First-principles data

Formula; System; Method; Remark; Energy relative to the wurtzite phase [meV per formula unit]
layered hexagonal (held flat) AlN with Sr on 12.5% of the cation sites and Hf on 12.5% of the cation sites; stress-free, one quasi-random Al36Sr6Hf6N48 cell; DFT (PBEsol); not checked against measurements; 162.5